Relaxed structures from a DFT study of these cases:
- N on C's site with added H near the interface of nitrided SiO2 on the polar faces of 4H-SiC
- N on C's site near the interface of nitrided SiO2 on the polar faces of 4H-SiC

They can include metastable forms and reference structures, such as a clean host or a free molecule. Learned potentials proposed many of the starting structures, and made any amorphous part.

A periodic cell (C82H4N14O62Si122, charge +1, net moment 1 μB), relaxed in HSE06:
284
Lattice="11.0972 0 0 -0.4268 11.089 0 -0.4669 -0.38 26.8402" pbc="T T T"
C 7.99 0.7 0.564
C 2.032 2.06 0.733
C 3.289 7.292 0.711
C 0.205 7.945 0.7
C 10.13 2.938 0.822
C 6.338 6.517 0.769
C 1.215 5.059 0.887
N 8.374 8.786 0.914
N 5.406 9.565 0.895
N 10.545 10.969 0.922
N 5.007 1.376 0.951
N 7.096 3.607 0.996
N 4.195 4.284 0.999
N 9.249 5.823 1.033
N 2.451 10.248 0.966
Si 9.731 1.132 1.33
Si 5.028 7.854 1.308
Si 10.046 9.287 1.317
Si 7.104 10.006 1.278
Si 1.578 0.323 1.379
Si 6.682 1.902 1.372
Si 3.762 2.588 1.385
Si 0.766 3.331 1.445
Si 2.946 5.516 1.446
Si 8.047 7.076 1.425
Si 1.992 8.55 1.352
Si 4.14 10.757 1.386
Si 8.776 4.135 1.454
Si 5.843 4.777 1.456
Si -0.161 6.249 1.489
C 9.683 1.132 3.232
C 4.993 7.773 3.219
C 1.991 8.496 3.247
C 10.126 9.238 3.228
C 7.129 10.029 3.204
C 1.578 0.378 3.268
C 6.711 1.855 3.261
C 3.713 2.591 3.278
C 0.746 3.333 3.311
C 8.831 4.087 3.319
C 5.856 4.829 3.32
C 2.882 5.564 3.312
C -0.121 6.287 3.338
C 7.978 7.057 3.298
C 4.142 10.732 3.27
Si 6.276 0.14 3.892
Si 3.287 0.869 3.904
Si 0.299 1.604 3.896
Si 8.407 2.352 3.902
Si 5.427 3.089 3.91
Si 2.454 3.828 3.924
Si 10.547 4.56 3.936
Si 7.556 5.328 3.935
Si 4.583 6.063 3.918
Si 1.59 6.786 3.92
Si 9.689 7.538 3.919
Si 6.698 8.298 3.874
Si 3.709 9.005 3.877
Si 0.721 9.738 3.885
Si 8.838 10.485 3.858
C 6.275 0.137 5.793
C 3.289 0.872 5.798
C 0.298 1.607 5.787
C 8.411 2.35 5.795
C 5.432 3.093 5.799
C 2.446 3.832 5.807
C 10.548 4.569 5.816
C 7.556 5.324 5.815
C 4.579 6.063 5.805
C 1.586 6.79 5.81
C 9.686 7.537 5.805
C 6.693 8.282 5.782
C 3.71 9.003 5.784
C 0.725 9.735 5.783
C 8.836 10.478 5.766
Si 1.579 0.37 6.397
Si 9.688 1.109 6.396
Si 6.706 1.859 6.42
Si 3.727 2.599 6.412
Si 0.735 3.334 6.41
Si 8.831 4.084 6.409
Si 5.85 4.823 6.424
Si 2.874 5.561 6.415
Si -0.129 6.306 6.415
Si 7.976 7.05 6.421
Si 4.993 7.784 6.421
Si 2.007 8.513 6.423
Si 10.117 9.257 6.415
Si 7.128 9.998 6.408
Si 4.14 10.728 6.416
C 1.58 0.366 8.279
C 9.687 1.104 8.278
C 6.705 1.863 8.312
C 3.731 2.603 8.294
C 0.734 3.336 8.296
C 8.825 4.091 8.285
C 5.845 4.822 8.316
C 2.875 5.56 8.296
C -0.134 6.313 8.298
C 7.978 7.046 8.316
C 4.99 7.778 8.316
C 2.006 8.513 8.325
C 10.12 9.259 8.316
C 7.126 9.995 8.303
C 4.138 10.728 8.317
Si -0.119 -0.103 8.929
Si 7.983 0.629 8.931
Si 4.996 1.367 8.939
Si 2.034 2.078 8.881
Si 10.089 2.837 8.861
Si 7.128 3.594 8.934
Si 4.142 4.326 8.942
Si 1.161 5.094 8.882
Si 9.264 5.807 8.928
Si 6.27 6.547 8.945
Si 3.286 7.276 8.947
Si 8.409 8.773 8.936
Si 5.42 9.496 8.946
Si 2.427 10.24 8.945
Si 0.298 8.026 8.955
C 2.044 2.07 10.747
C 10.081 2.836 10.714
C -0.112 -0.094 10.84
C 7.984 0.634 10.832
C 4.99 1.365 10.833
C 7.135 3.601 10.833
C 1.16 5.106 10.751
C 9.269 5.806 10.836
C 6.268 6.551 10.841
C 8.414 8.78 10.833
C 5.416 9.486 10.844
C 4.144 4.327 10.858
C 3.275 7.255 10.859
C 0.306 8.029 10.886
C 2.415 10.243 10.861
Si 0.727 3.331 11.133
Si 9.702 1.145 11.427
Si 6.695 1.873 11.435
Si 8.862 4.065 11.428
Si 7.98 7.051 11.425
Si 7.115 10.001 11.447
Si 1.586 0.399 11.483
Si 3.705 2.596 11.454
Si 5.861 4.829 11.469
Si 2.843 5.537 11.459
Si -0.123 6.281 11.462
Si 4.964 7.767 11.498
Si 2.044 8.516 11.462
Si 10.115 9.282 11.457
Si 4.135 10.713 11.464
C 0.73 3.317 12.862
C 9.724 1.169 13.331
C 6.682 1.883 13.308
C 7.987 7.058 13.296
C 7.101 10.006 13.341
C 3.677 2.622 13.372
C 8.899 4.051 13.354
C 5.899 4.824 13.396
C 2.813 5.529 13.416
C -0.144 6.254 13.44
C 4.975 7.692 13.419
N 1.891 8.46 13.368
C 10.103 9.306 13.376
C 4.131 10.741 13.352
C 1.599 0.389 13.49
Si 3.692 8.983 13.765
Si 6.248 0.163 13.949
Si 0.35 1.826 13.887
Si 8.401 2.355 13.919
Si 2.2 3.731 13.875
Si -0.384 4.363 13.885
Si 7.655 5.329 13.911
Si 9.652 7.582 13.936
Si 8.789 10.558 13.938
Si 3.34 0.895 14.009
Si 5.419 3.119 13.985
Si 4.563 5.959 14.035
Si 1.531 6.728 13.988
Si 6.687 8.261 13.975
Si 0.678 9.74 14.041
C 0.728 3.297 15.179
O 3.416 8.894 15.404
O 7.942 5.448 15.529
H 6.703 8.259 15.456
O 3.631 0.967 15.638
O 8.39 2.186 15.559
O 8.553 10.733 15.577
N 6.298 0.412 15.693
N 5.37 3.104 15.75
O 4.432 5.645 15.698
N 9.506 7.764 15.658
N 0.731 9.359 15.765
N 1.739 6.726 15.903
H 2.632 6.216 16.02
Si 7.921 0.754 16.19
Si 5.054 1.464 16.293
H 0.709 3.261 16.268
Si 2.147 8.513 16.293
Si 8.952 6.324 16.419
Si 5.003 4.48 16.735
O 10.334 5.447 16.71
Si 10.454 8.773 16.677
Si 0.549 6.221 17.255
O 6.11 5.213 17.672
O 8.211 6.794 17.74
O 0.078 7.697 17.672
O 7.922 0.866 17.767
O 3.922 3.934 17.848
O 2.638 8.473 17.792
O 9.817 9.697 17.821
O 4.9 1.523 17.906
Si 6.867 6.361 18.522
O 1.149 5.64 18.636
O 5.95 7.681 18.701
O 0.266 0.672 18.836
Si 3.995 2.582 18.765
O 2.507 1.993 18.953
Si 10.019 10.477 19.227
Si 7.623 0.376 19.268
O 6.017 10.347 19.306
O 2.054 10.43 19.343
Si 2.474 8.877 19.352
Si 1.711 0.754 19.571
Si 5.537 8.851 19.748
O 8.562 10.792 19.759
O 7.448 5.801 19.909
O 1.432 7.837 20.039
O 3.943 8.788 19.985
O 7.436 1.72 20.133
O 10.144 6.214 20.115
Si 0.68 6.382 20.068
O 4.614 2.783 20.229
O -0.365 9.828 20.564
O 8.929 3.886 20.847
Si 8.801 5.509 20.753
O 6.221 8.472 21.145
O 1.428 0.873 21.167
Si 7.922 2.703 21.336
O 1.196 5.686 21.422
Si 5.13 2.614 21.752
Si 0.214 10.694 21.841
O 6.549 3.388 21.873
O 5.453 1.081 22.175
O 8.564 6.122 22.212
O 7.619 10.424 22.159
O 8.645 1.841 22.499
Si 6.621 9.215 22.509
O 10.527 0.072 22.769
O 3.996 3.125 22.76
O 1.265 9.928 22.803
Si 8.971 0.337 23.011
Si 1.298 5.785 23.034
O 5.336 9.821 23.263
O 7.354 8.156 23.432
O 1.849 4.37 23.538
Si 7.734 6.604 23.496
O 2.339 6.929 23.473
Si 5.294 0.243 23.552
O 6.403 5.707 23.684
O -0.095 6.111 23.763
O 3.731 0.223 23.87
Si 3.196 3.663 24.047
Si 2.042 10.37 24.166
O 8.618 0.015 24.571
O 4.59 7.322 24.686
O 6.146 0.868 24.797
O 4.204 4.687 24.785
Si 5.298 5.87 24.842
O 8.644 6.536 24.805
Si 2.999 7.536 24.809
O 2.572 9.068 24.933
O 1.516 0.147 25.129
O 2.652 2.543 25.076
Si 10.124 6.047 25.122
O -0.044 2.173 25.232
O 8.282 2.359 25.368
Si 7.607 0.863 25.531
O 9.974 4.47 25.492
Si 1.431 1.663 25.697
Si 9.739 2.911 25.847
O 2.549 6.726 26.146
O -0.298 7.139 26.148
O 6.11 5.881 26.228
H 0.786 4.684 26.638

A periodic cell (C82H3N14O62Si122, charge +1), relaxed in r2SCAN:
283
Lattice="11.0972 0 0 -0.4268 11.089 0 -0.4669 -0.38 26.8402" pbc="T T T"
C 7.985 0.701 0.548
C 2.025 2.059 0.716
C 3.285 7.288 0.697
C 0.208 7.948 0.689
C 10.128 2.939 0.799
C 6.34 6.514 0.757
N 5.004 1.377 0.928
C 1.214 5.057 0.868
N 8.373 8.786 0.891
N 5.404 9.566 0.87
N 2.449 10.249 0.946
N 10.542 10.97 0.901
N 7.094 3.607 0.976
N 4.192 4.284 0.977
N 9.249 5.824 1.011
Si 9.728 1.135 1.308
Si 5.027 7.852 1.279
Si 1.993 8.55 1.332
Si 10.045 9.288 1.295
Si 7.103 10.007 1.254
Si 1.575 0.324 1.36
Si 6.68 1.902 1.351
Si 3.756 2.588 1.362
Si 0.763 3.331 1.426
Si 8.776 4.135 1.431
Si 5.841 4.776 1.436
Si 2.943 5.514 1.427
Si 8.048 7.076 1.404
Si 4.138 10.758 1.361
Si -0.159 6.249 1.466
C 9.682 1.133 3.217
C 6.708 1.856 3.246
C 4.992 7.772 3.201
C 1.991 8.496 3.233
C 10.124 9.238 3.213
C 7.128 10.028 3.189
C 1.577 0.378 3.254
C 3.711 2.591 3.263
C 0.744 3.333 3.296
C 8.83 4.087 3.302
C 5.854 4.827 3.305
C 2.881 5.563 3.298
C -0.12 6.287 3.321
C 7.979 7.056 3.282
C 4.141 10.733 3.253
Si 8.836 10.486 3.844
Si 6.275 0.139 3.877
Si 3.286 0.869 3.89
Si 0.298 1.604 3.884
Si 8.406 2.352 3.888
Si 5.425 3.089 3.897
Si 2.452 3.828 3.912
Si 10.546 4.56 3.922
Si 7.555 5.328 3.92
Si 4.582 6.062 3.903
Si 1.59 6.786 3.906
Si 9.689 7.538 3.904
Si 6.698 8.297 3.858
Si 3.709 9.005 3.861
Si 0.72 9.738 3.872
C 6.274 0.137 5.785
C 3.289 0.873 5.79
C 0.299 1.606 5.782
C 8.411 2.35 5.787
C 5.43 3.093 5.791
C 2.446 3.834 5.801
C 10.547 4.569 5.806
C 7.556 5.324 5.806
C 4.578 6.063 5.797
C 1.586 6.79 5.802
C 9.687 7.536 5.796
C 6.693 8.282 5.773
C 3.709 9.003 5.776
C 0.725 9.736 5.776
C 8.835 10.479 5.758
Si 1.58 0.37 6.394
Si 9.688 1.109 6.39
Si 6.705 1.859 6.412
Si 3.726 2.6 6.407
Si 0.734 3.334 6.405
Si 8.831 4.083 6.403
Si 5.85 4.823 6.417
Si 2.875 5.563 6.412
Si -0.13 6.304 6.407
Si 7.977 7.049 6.413
Si 4.992 7.783 6.413
Si 2.006 8.513 6.415
Si 10.116 9.257 6.407
Si 7.127 9.998 6.401
Si 4.139 10.729 6.407
C 1.583 0.365 8.285
C 9.688 1.105 8.276
C 6.704 1.863 8.309
C 3.731 2.604 8.293
C 0.734 3.337 8.294
C 8.826 4.089 8.283
C 5.846 4.821 8.313
C 2.876 5.564 8.301
C -0.134 6.31 8.295
C 7.979 7.045 8.314
C 4.989 7.778 8.315
C 2.004 8.512 8.325
C 10.118 9.26 8.311
C 7.126 9.995 8.303
C 4.137 10.727 8.316
Si -0.12 -0.103 8.929
Si 7.985 0.63 8.931
Si 4.996 1.369 8.935
Si 2.033 2.081 8.885
Si 10.091 2.839 8.866
Si 7.129 3.593 8.934
Si 4.143 4.327 8.944
Si 1.161 5.093 8.889
Si 9.264 5.805 8.929
Si 6.27 6.546 8.94
Si 0.292 8.023 8.946
Si 8.409 8.772 8.935
Si 5.42 9.496 8.941
Si 2.428 10.236 8.947
Si 3.285 7.281 8.95
C 10.084 2.837 10.722
C -0.111 -0.095 10.842
C 7.986 0.635 10.835
C 4.989 1.369 10.838
C 2.043 2.069 10.754
C 7.136 3.599 10.836
C 1.162 5.106 10.758
C 9.269 5.804 10.84
C 6.271 6.546 10.842
C 8.413 8.779 10.836
C 5.413 9.486 10.849
C 4.143 4.331 10.862
C 3.272 7.277 10.883
C 0.284 8.021 10.882
C 2.421 10.226 10.883
Si 0.728 3.333 11.157
Si 9.705 1.147 11.437
Si 6.699 1.875 11.444
Si 8.863 4.065 11.441
Si 7.986 7.049 11.438
Si 1.584 0.4 11.496
Si 3.702 2.603 11.465
Si 5.863 4.822 11.481
Si 2.84 5.537 11.486
Si -0.124 6.272 11.485
Si 4.99 7.755 11.486
Si 1.983 8.499 11.461
Si 10.111 9.286 11.47
Si 7.12 10.002 11.455
Si 4.145 10.731 11.456
C 0.734 3.325 12.885
C 9.725 1.171 13.342
C 6.679 1.883 13.317
C 7.988 7.06 13.306
C 7.111 10.008 13.347
C 3.686 2.616 13.38
C 8.9 4.055 13.368
C 5.899 4.834 13.4
C 2.821 5.521 13.431
C -0.125 6.269 13.445
C 4.947 7.724 13.413
N 1.973 8.498 13.361
C 10.124 9.307 13.384
C 4.125 10.707 13.352
C 1.601 0.402 13.495
Si 0.353 1.835 13.911
Si 8.403 2.358 13.938
Si 2.208 3.733 13.905
Si -0.377 4.375 13.916
Si 7.655 5.332 13.934
Si 3.696 8.992 13.918
Si 6.258 0.16 13.959
Si 3.336 0.895 14.02
Si 5.423 3.129 14.003
Si 9.663 7.585 13.965
Si 6.692 8.269 13.98
Si 8.803 10.558 13.955
Si 4.553 5.96 14.069
Si 1.553 6.693 14.107
Si 0.695 9.763 14.077
C 0.736 3.297 15.211
O 7.94 5.459 15.549
H 6.689 8.255 15.461
O 3.427 8.932 15.508
O 3.643 0.963 15.641
O 8.389 2.187 15.576
O 8.557 10.735 15.589
N 6.3 0.406 15.7
O 4.542 5.68 15.705
N 9.489 7.784 15.673
N 5.376 3.106 15.762
N 0.732 9.411 15.79
N 1.63 6.801 15.858
Si 7.924 0.751 16.211
Si 5.06 1.468 16.311
H 0.722 3.268 16.3
Si 2.114 8.436 16.319
Si 8.97 6.329 16.443
Si 5.014 4.498 16.75
O 10.349 5.457 16.696
Si 10.458 8.784 16.698
Si 0.6 6.255 17.189
O 6.128 5.183 17.715
O 0.05 7.703 17.706
O 7.915 0.864 17.786
O 3.917 3.934 17.842
O 8.22 6.789 17.765
O 2.613 8.44 17.823
O 9.778 9.712 17.824
O 4.906 1.52 17.923
Si 6.872 6.357 18.542
O 1.159 5.661 18.604
O 5.949 7.68 18.699
O 0.276 0.666 18.84
Si 3.998 2.594 18.772
O 2.514 1.996 18.974
Si 10.014 10.479 19.231
Si 7.618 0.382 19.295
O 6.018 10.345 19.332
Si 2.469 8.864 19.371
O 2.068 10.428 19.362
Si 1.72 0.749 19.582
O 8.997 -0.264 19.792
Si 5.534 8.841 19.758
O 7.439 5.811 19.942
Si 0.683 6.374 20.037
O 3.943 8.78 20.008
O 7.42 1.735 20.147
O 10.143 6.214 20.109
O 1.427 7.838 20.079
O 4.633 2.812 20.228
O -0.37 9.81 20.56
Si 8.808 5.52 20.761
O 8.932 3.893 20.868
O 1.422 0.861 21.182
O 6.23 8.447 21.152
Si 7.925 2.71 21.354
O 1.198 5.655 21.393
Si 5.133 2.616 21.753
Si 0.212 10.669 21.839
O 6.553 3.386 21.912
O 5.442 1.071 22.155
O 8.579 6.143 22.222
O 7.59 10.43 22.161
O 8.66 1.836 22.505
Si 6.606 9.207 22.514
O 10.523 0.035 22.777
O 3.988 3.117 22.759
O 1.265 9.897 22.798
Si 8.969 0.325 23.008
Si 1.298 5.781 23.002
O 5.306 9.806 23.256
O 2.353 6.921 23.444
Si 5.278 0.237 23.535
O 1.835 4.37 23.547
Si 7.732 6.611 23.497
O 7.343 8.166 23.458
O 6.399 5.707 23.665
O -0.096 6.126 23.732
O 3.715 0.227 23.864
Si 3.187 3.66 24.044
Si 2.037 10.355 24.159
O 8.619 0.008 24.574
O 4.593 7.318 24.701
O 6.136 0.868 24.779
O 4.201 4.68 24.785
Si 5.3 5.861 24.83
O 8.638 6.532 24.813
Si 2.996 7.523 24.792
O 2.577 9.058 24.934
O 1.504 0.128 25.124
O 2.648 2.533 25.073
Si 10.128 6.049 25.095
O -0.056 2.155 25.208
O 8.267 2.366 25.349
Si 7.597 0.865 25.512
O 9.984 4.467 25.463
Si 1.422 1.65 25.678
Si 9.733 2.909 25.819
O 2.526 6.7 26.12
O -0.286 7.143 26.12
O 6.136 5.86 26.209
H 0.792 4.683 26.618

A periodic cell (C82H3N14O62Si122, charge -1), relaxed in r2SCAN:
283
Lattice="11.0972 0 0 -0.4268 11.089 0 -0.4669 -0.38 26.8402" pbc="T T T"
C 7.99 0.705 0.545
C 2.031 2.064 0.716
C 3.289 7.293 0.706
C 0.21 7.955 0.699
C 10.133 2.944 0.8
C 6.344 6.519 0.764
N 5.009 1.383 0.925
C 1.219 5.064 0.867
N 8.38 8.79 0.891
N 5.41 9.569 0.869
N 2.454 10.254 0.944
N 10.548 10.975 0.9
N 7.099 3.614 0.973
N 4.198 4.29 0.975
N 9.255 5.83 1.009
Si 9.733 1.139 1.315
Si 5.032 7.857 1.291
Si 1.998 8.556 1.343
Si 10.05 9.294 1.308
Si 7.108 10.01 1.262
Si 1.581 0.329 1.367
Si 6.685 1.908 1.356
Si 3.763 2.594 1.369
Si 0.768 3.338 1.431
Si 8.781 4.141 1.439
Si 5.846 4.781 1.446
Si 2.948 5.519 1.436
Si 8.054 7.08 1.413
Si 4.144 10.762 1.368
Si -0.154 6.255 1.477
C 9.688 1.139 3.215
C 6.716 1.861 3.243
C 4.999 7.776 3.202
C 1.997 8.502 3.234
C 10.13 9.244 3.215
C 7.135 10.033 3.187
C 1.583 0.384 3.252
C 3.718 2.596 3.261
C 0.751 3.339 3.295
C 8.837 4.093 3.302
C 5.861 4.832 3.307
C 2.887 5.567 3.299
C -0.114 6.291 3.322
C 7.986 7.06 3.283
C 4.148 10.738 3.25
Si 6.283 0.145 3.882
Si 3.293 0.875 3.897
Si 0.305 1.611 3.892
Si 8.412 2.358 3.897
Si 5.431 3.093 3.907
Si 2.458 3.833 3.923
Si 10.553 4.566 3.933
Si 7.562 5.332 3.931
Si 4.588 6.066 3.915
Si 1.597 6.79 3.917
Si 9.696 7.542 3.915
Si 6.705 8.301 3.867
Si 3.717 9.011 3.869
Si 0.727 9.744 3.881
Si 8.843 10.493 3.853
C 6.286 0.143 5.778
C 3.297 0.878 5.785
C 0.306 1.615 5.778
C 8.419 2.356 5.785
C 5.437 3.096 5.791
C 2.453 3.838 5.802
C 10.556 4.574 5.807
C 7.564 5.326 5.807
C 4.586 6.065 5.798
C 1.595 6.794 5.801
C 9.696 7.54 5.796
C 6.702 8.285 5.77
C 3.72 9.009 5.77
C 0.734 9.743 5.772
C 8.844 10.486 5.755
Si 1.587 0.379 6.402
Si 9.697 1.117 6.403
Si 6.714 1.865 6.423
Si 3.733 2.604 6.421
Si 0.742 3.341 6.423
Si 8.841 4.087 6.42
Si 5.859 4.825 6.432
Si 2.881 5.566 6.43
Si -0.119 6.308 6.426
Si 7.987 7.052 6.425
Si 5.001 7.787 6.423
Si 2.017 8.519 6.421
Si 10.125 9.263 6.415
Si 7.137 10.003 6.408
Si 4.152 10.736 6.411
C 1.591 0.378 8.274
C 9.698 1.114 8.277
C 6.715 1.869 8.307
C 3.738 2.608 8.294
C 0.743 3.345 8.297
C 8.839 4.092 8.287
C 5.856 4.821 8.315
C 2.883 5.566 8.306
C -0.122 6.315 8.298
C 7.989 7.047 8.31
C 4.999 7.78 8.309
C 2.018 8.522 8.306
C 10.127 9.265 8.301
C 7.137 9.998 8.294
C 4.154 10.737 8.297
Si -0.108 -0.1 8.936
Si 7.993 0.633 8.937
Si 5.005 1.375 8.946
Si 2.038 2.092 8.907
Si 10.107 2.847 8.893
Si 1.17 5.097 8.924
Si 9.277 5.808 8.95
Si 6.28 6.547 8.948
Si 8.421 8.773 8.941
Si 5.429 9.5 8.943
Si 2.444 10.25 8.937
Si 7.146 3.598 8.955
Si 4.151 4.33 8.966
Si 3.29 7.287 8.965
Si 0.309 8.034 8.955
C 10.103 2.841 10.741
C -0.102 -0.096 10.83
C 7.992 0.631 10.823
C 5.002 1.376 10.837
C 2.045 2.081 10.766
C 7.16 3.601 10.847
C 1.168 5.11 10.785
C 9.281 5.807 10.84
C 6.281 6.541 10.834
C 8.422 8.776 10.829
C 5.423 9.485 10.835
C 2.445 10.25 10.821
C 4.153 4.33 10.865
C 3.275 7.285 10.868
C 0.307 8.041 10.85
Si 0.74 3.345 11.236
Si 9.712 1.138 11.439
Si 7.996 7.042 11.447
Si 1.604 0.39 11.493
Si 6.711 1.875 11.451
Si 3.703 2.606 11.494
Si 8.896 4.073 11.49
Si 5.872 4.818 11.492
Si 2.85 5.544 11.528
Si -0.115 6.303 11.52
Si 4.991 7.746 11.478
Si 2 8.538 11.469
Si 10.128 9.279 11.47
Si 7.127 9.996 11.452
Si 4.152 10.733 11.454
C 0.735 3.25 12.96
N 2.031 8.694 13.225
C 9.707 1.129 13.318
C 6.695 1.871 13.318
C 7.982 7.05 13.308
C 7.114 9.989 13.336
C 4.152 10.695 13.349
C 3.694 2.579 13.397
C 8.933 4.037 13.411
C 5.914 4.819 13.4
C 2.879 5.463 13.413
C -0.179 6.322 13.379
C 4.95 7.713 13.381
C 10.129 9.302 13.374
C 1.609 0.355 13.457
Si 6.263 0.146 13.941
Si 0.346 1.706 13.915
Si 8.424 2.346 13.934
Si 7.675 5.311 13.936
Si 9.685 7.572 13.929
Si 3.657 8.963 13.856
Si 8.809 10.53 13.935
Si 3.335 0.861 14.003
Si 5.421 3.11 13.99
Si 2.161 3.682 14.014
Si 4.548 5.953 14.04
Si 6.679 8.251 13.96
Si 0.76 9.692 14.001
Si -0.261 4.303 14.095
Si 1.363 5.985 14.369
C 0.652 2.869 15.315
H 6.672 8.25 15.443
O 3.443 8.78 15.458
O 3.644 0.919 15.637
O 8.393 2.164 15.575
O 7.905 5.454 15.563
O 8.551 10.706 15.576
N 6.302 0.386 15.693
O 4.568 5.681 15.698
N 9.509 7.744 15.663
N 0.777 9.292 15.733
N 5.375 3.087 15.76
N 1.615 6.629 15.982
Si 7.928 0.728 16.184
Si 2.128 8.287 16.249
Si 5.055 1.443 16.287
H 0.629 2.743 16.396
Si 8.948 6.319 16.441
Si 5.01 4.486 16.724
Si -0.59 8.728 16.664
O 10.279 5.402 16.794
Si 0.548 6.181 17.268
O 6.109 5.156 17.737
O 0.013 7.653 17.747
O 7.924 0.84 17.769
O 3.909 3.924 17.83
O 8.179 6.811 17.755
O 2.603 8.376 17.783
O 9.865 9.721 17.777
O 4.899 1.5 17.911
Si 6.845 6.352 18.526
Si 3.986 2.577 18.737
O 1.102 5.597 18.694
O 5.901 7.661 18.706
O 0.217 0.704 18.894
O 2.501 1.981 18.958
Si 10.009 10.455 19.201
Si 7.614 0.342 19.258
Si 2.435 8.842 19.302
O 5.985 10.338 19.314
O 1.999 10.401 19.274
Si 1.7 0.736 19.553
Si 5.488 8.84 19.736
O 8.538 10.721 19.75
O 7.414 5.83 19.946
O 3.898 8.808 19.985
O 7.438 1.687 20.14
Si 0.651 6.382 20.067
O 1.417 7.833 20.083
O 4.607 2.785 20.213
O 10.109 6.248 20.159
O -0.382 9.8 20.555
O 8.911 3.886 20.837
Si 8.778 5.517 20.755
O 6.178 8.461 21.144
O 1.468 0.822 21.172
Si 7.916 2.694 21.323
O 1.167 5.668 21.429
Si 5.115 2.608 21.729
Si 0.213 10.657 21.82
O 6.541 3.37 21.877
O 5.427 1.069 22.158
O 8.555 6.088 22.243
O 7.589 10.425 22.156
O 8.648 1.84 22.497
Si 6.593 9.207 22.497
O 3.984 3.13 22.749
O 10.524 0.052 22.752
O 1.243 9.884 22.812
Si 8.968 0.329 22.993
Si 1.282 5.789 23.026
O 5.313 9.811 23.271
O 7.334 8.153 23.427
Si 5.274 0.239 23.539
Si 7.717 6.599 23.499
O 2.343 6.925 23.461
O 1.823 4.376 23.567
O 6.381 5.699 23.674
O -0.109 6.139 23.756
O 3.71 0.221 23.866
Si 3.182 3.661 24.038
Si 2.026 10.354 24.159
O 8.62 0.012 24.562
O 4.587 7.321 24.706
O 6.136 0.874 24.779
O 4.19 4.681 24.788
Si 5.287 5.861 24.841
O 8.619 6.542 24.821
Si 2.99 7.529 24.804
O 2.572 9.064 24.942
O 1.497 0.133 25.123
O 2.652 2.525 25.062
Si 10.109 6.057 25.113
O -0.051 2.168 25.208
O 8.272 2.365 25.347
Si 7.601 0.865 25.512
O 9.969 4.472 25.464
Si 1.424 1.654 25.683
Si 9.733 2.913 25.825
O 2.524 6.705 26.129
O -0.297 7.153 26.128
O 6.128 5.862 26.213
H 0.797 4.693 26.617
